Computed values

The band of the scissor of NH2 bonded to Hf and Si (3 modes per cell) at the reacting site after the step N-H* + HfCl4 → N-HfCl3* + HCl on β-Si$_{3}$N$_{4}$(0001) functionalized with NH$_{2}$ at 6.0/nm² and NH at 6.0/nm² (1.5 nm² cell) was studied in r²SCAN+rVV10 (remark: not checked against measurements; the product may have lower forms), where its IR intensity per cell with the field normal to the surface equals 29 km/mol.

gaseous Ni(OH)(dmamp)⁺ (doublet, cation of: (1-dimethylamino-2-methyl-2-propoxo)(hydroxo)nickel) was studied in ωB97X-D3(BJ), where its Hirshfeld charge of the nickel atom equals 0.52 e, its OH group charge (Hirshfeld) equals -0.11 e, its Hirshfeld charge on the 1-dimethylamino-2-methyl-2-propoxo ligand equals 0.59 e, its Ni Hirshfeld spin population equals 0.68, its Hirshfeld fragment spin population ρ$_{spin}$ of the hydroxo ligand equals 0.13 and its Hirshfeld spin population on the 1-dimethylamino-2-methyl-2-propoxo ligand equals 0.18.

The complex formed by a vanadium atom occupying a Si lattice site and a Si-on-C antisite defect in 4H-silicon carbide (4H polytype, charge 0, spin 1/2, on the quasi-cubic site of C and the quasi-cubic site of Si, about C1 symmetry) was studied in HSE06, where its integrated spin density summed over all C sites equals 0.00 electrons, its integrated spin density summed over all Si sites equals 0.04 electrons and its integrated spin density summed over all V sites equals 0.96 electrons.

Within r2SCAN, a vacancy–Mg defect pair (Va$_{Al}$–Mg$_{Al}$) in w-aluminum nitride (net spin 3 μB at charge -1 and 2 μB at charge -2) (remark: the spin is unsure; the pair isn't bound at some charges; such values missed their lab check) is found to have a Franck–Condon shift d$_{FC}$ in charge state -1, from the geometry of charge state -2 of 0.52 eV, a Huang–Rhys S of the final charge state -1 after a vertical transition at the geometry of charge state -2 of 7.5, a ħω_eff, charge state q = -1, along the -1/-2 configuration coordinate of 55 meV, a Franck–Condon shift d$_{FC}$ in charge state -2, from the geometry of charge state -1 of 0.52 eV, a Huang–Rhys S of the final charge state -2 after a vertical transition at the geometry of charge state -1 of 7.1 and a ħω_eff, charge state q = -2, along the -1/-2 configuration coordinate of 60 meV.

Within HSE06, a vanadium atom occupying a Hf lattice site in monoclinic hafnia (charge 0, spin 1/2, about C1 symmetry, nucleus: O with 1 V at 1.88 Å and 2 Hf at 2.10 to 2.17 Å, 1.88 Å from the atom with the most spin) is found to have a smallest-magnitude principal value of the ¹⁷O hyperfine tensor of -3.54 MHz, a ¹⁷O principal hyperfine coupling constant (middle by magnitude) of 8.77 MHz, a principal component of A(¹⁷O) with the largest absolute value of 13.2 MHz and a core spin-polarisation contribution to A$_{iso}$(¹⁷O) of -2.02 MHz.

The etch step *YBr + HBr(g) → *YBr-Br + H (on 1 O) (HBr splitting its H-Br bond; once the site has reacted with 1 HBr) on bare bixbyite Y2O3(111) (1.94 nm² cell) was studied in rev-vdW-DF2//r²SCAN+rVV10 (remark: not checked against measurements), where its relative energy of the product (separated reactants = 0) equals -1.49 eV.

4H-SiC (P63mc) with Ti on 1.56% of the Si sites (7.6×10²⁰ cm⁻³) (periodic array of neutral dopants, site beside 4 C (quasi-cubic), at the undoped r2SCAN lattice, site symmetry 3m, no spin-orbit coupling) was studied in r2SCAN (remark: not checked against measurements; another form is close in energy, and other methods may prefer it), where its rms electron–impurity matrix element times supercell volume at momentum transfer 1.18 Å⁻¹, 0.00 eV from the band edge equals 38 eV Å³.

Interstitial N (N$_{i}$) diffusion in vanadium aluminum carbide (space group P6$_{3}$/mmc) (in the fastest direction, within the (001) plane) was studied in r²SCAN + harmonic transition-state theory (remark: not checked against measurements; one saddle of the network is mostly a move of host atoms, with an assumed prefactor; most of the impurity would be trapped at vacancies, so a measured diffusivity would be lower), where its common logarithm of the diffusion constant in m² s⁻¹ at 100 °C equals -33.4, its common logarithm of the diffusion constant in m² s⁻¹ at 400 °C equals -21.1, its common logarithm of the diffusion constant in m² s⁻¹ at 800 °C equals -15.5, its effective activation energy of diffusivity, −k$_{B}$ d(ln D)/d(1/T), at 400 °C equals 2.04 eV and its common logarithm of the diffusion frequency factor D₀ in m²/s at 400 °C equals -5.9.

Within one-shot HSE06 on r²SCAN+rVV10 orbitals and geometries, an unsupported 6-cation-layer ZrO$_{2}$ (001) slab cleaved from the monoclinic P21/c phase (2×1 cell, bare, doped with 2 Y for Zr and 1 O vacancy per 54 Å² cell, dopants in the second cation layer) (remark: not checked against measurements; includes a lasting rearrangement of the host; the k-mesh can miss a band edge) is found to have an ionisation energy I for the face near the dopant sites of 8.29 eV, a VBM depth below the far-side vacuum level of 8.86 eV, an EA (surface nearest the dopants) of 2.89 eV, an E$_{EA}$ at the face opposite the dopant side of 3.47 eV and a calculated energy gap (counting any surface states) of 5.40 eV.

The reaction W-O + H2O → W-OH + H-O of one molecule with one W-O bond in amorphous phase of WO$_{3}$ (mean over 3 typical bonds) was studied in r²SCAN+rVV10 (remark: barely checked against measurements; a learned potential made the glass; its cells are open ones, with large voids; probably about 0.2 eV too low, to judge by coupled cluster on molecules; the search is unsure in glasses with a metal; at some sites the attacked bond doesn't fully break; at some sites a higher saddle may lie on the way), where its transition-state energy relative to the gas-phase molecule and pristine glass equals 0.39 eV.

Within r2SCAN, CdTe (F-43m) with Br on 3.12% of the Te sites (4.5×10²⁰ cm⁻³) (periodic array of neutral dopants, at the undoped r2SCAN+rVV10 lattice, no spin-orbit coupling) (remark: the same calculation in HSE06 missed its lab check) is found to have a calculated dopant-induced band-gap change ΔE$_{g}$ between host-derived band edges of -0.052 eV.

the gas-phase abstraction reaction of Br atoms with Ga(CH$_{3}$)$_{3}$ to give Ga(CH$_{2}$)(CH$_{3}$)$_{2}$ and HBr was studied in transition-state theory with Eckart tunneling on ωB97M-V//ωB97X-D3(BJ) (remark: the pair may be trapped as a complex), where its log10 per-collision reaction probability (HPL, 100 °C) equals -7.9, its log10 per-collision reaction probability (HPL, 200 °C) equals -6.5, its log10 per-collision reaction probability (HPL, 300 °C) equals -5.6 and its log10 per-collision reaction probability (HPL, 400 °C) equals -4.9.

Al(C2H5)3 adsorbed on Al-terminated θ-CuAl2(001) precovered with 1.1 iPr-amd per nm² (1.83 nm² cell, iPr-amd: N,N'-diisopropylacetamidinate) was studied in RPBE//rev-vdW-DF2 (remark: the same calculation in rev-vdW-DF2 missed its lab check on clean surfaces; the surface itself rearranges; the layer rearranges into a higher form than its reference, and a lower one may exist), where its adsorbate binding energy (negative = attractive) equals 0.73 eV.

Within r²SCAN+rVV10, antipolar orthorhombic (Pbca) Hf0.75Zr0.25O2 with Y on 12.5% of the cation sites and compensating vacancies on 3.12% of the O sites (stress-free, one quasi-random Hf21Zr7Y4O62 cell) is found to have a mean Y charge state from Bader partitioning, positive for electron loss of 2.25 e, a mean Hf charge state from Bader partitioning, positive for electron loss of 2.72 e, a mean Zr charge state from Bader partitioning, positive for electron loss of 2.68 e and a mean O charge state from Bader partitioning, positive for electron loss of -1.37 e.

Within rev-vdW-DF2, CH2 adsorbed on Ru/Si-terminated CsCl-type RuSi(110) precovered with 8.2 CH3 per nm² (0.97 nm² cell) (remark: this method missed its lab check on clean surfaces; the surface itself rearranges) is found to have a formation energy relative to CH$_{4}$(g) and H$_{2}$(g) of 1.53 eV and a shift in adsorption energy vs. the clean surface (positive if weaker) of 0.27 eV.

The band of the Ge-S stretch of SH bonded to Ge (3 modes per cell) at the reacting site before the step S-H* + Hf(NMe2)4 → S-Hf(NMe2)3* + HNMe2 on (2×1)-reconstructed Ge(100) surface with each dimer capped by one SH and one H and all SH on the same side of the row (1.3 nm² cell) was studied in rev-vdW-DF2, where its harmonic vibrational frequency (intensity-weighted average) equals 357 cm⁻¹.

Within HSE06+D3(BJ)//r²SCAN+rVV10, a single Co adatom on α-cristobalite SiO2(101) with 4.9 NH2 per nm² (unreacted with the surface) (remark: the same calculation in r2SCAN+rVV10 missed its lab check; the surface is metastable, as it has a lower form) is found to have a binding energy relative to the free atom (positive = bound) of 0.91 eV.

Within LAK on r²SCAN geometries, a Ga atom (bonded to 5 O at 1.86 to 2.05 Å) in amorphous In-Ga-Zn oxide (In:Ga:Zn = 3:1:1) (defect-free, quenched sample 5) (remark: such values missed their lab check; a learned potential made the glass) is found to have a ⁷¹Ga NMR quadrupolar coupling parameter C_Q of -6.7 MHz.

Within optB88-vdW//rev-vdW-DF2, the reaction Rh(acac)(CO)2* → Rh(CO)2* + acac* on Rh(111) precovered with 6.4 CH3 per nm² (1.57 nm² cell, acac: acetylacetonate) (remark: the same calculation in rev-vdW-DF2 missed its lab check on clean surfaces' barriers; any barrier to entering the layer is left out; DFT didn't follow the whole path) is found to have a transition-state level on the energy profile, with the gas-phase reactant as zero of 0.12 eV.

Within r2SCAN, interstitial In in amorphous CaMgSi$_{2}$O$_{6}$ (charge +3, mean over cells' lowest sites) (remark: this method missed its lab check; a learned potential made the glass) is found to have a d$_{NN}$ of In of 2.10 Å.

molybdenum monoboride (space group I4$_{1}$/amd) was studied in r2SCAN (remark: not checked against measurements), where its contribution of open sheets to the total Fermi surface area equals 99 %.

Si(OEt)4 adsorbed on Si(111), with one Cl on each top Si atom (coverage 0.87 per nm², intact) was studied in r²SCAN+rVV10, where its energy cost of deforming the surface to its adsorbed geometry equals 0.00 eV, its adsorbate strain energy (distortion/interaction analysis) equals 0.03 eV, its interaction energy (E$_{int}$) of the distorted fragments, adsorbate and surface equals -0.63 eV and its non-local dispersion part of the adsorption energy equals -0.46 eV.

Al on In's site next to Ga on In's site in bixbyite In2O3 (space group Ia-3) (charge +1, spin 1/2, on the In site with 6 O at a mean 2.18 Å and the In site with 6 O at a mean 2.19 Å, about C1 symmetry, nucleus: In with 6 O at 2.12 to 2.35 Å, 2.35 Å from the atom with the most spin) was studied in PBEsol on HSE06 geometries (remark: the isotropic part lacks core polarization), where its A$_{iso}$(¹¹⁵In) equals -44.8 MHz and its anisotropic ¹¹⁵In hyperfine interaction constant b (A∥ = a + 2b) equals -2.04 MHz.

Within LDA, (Mg, Sn)-codoped GaN in the rocksalt structure (25% and 25% of cation sites, respectively) (stress-free, one quasi-random Ga24Mg12Sn12N48 cell) (remark: not checked against measurements) is found to have a lattice parameter a of 4.320 Å.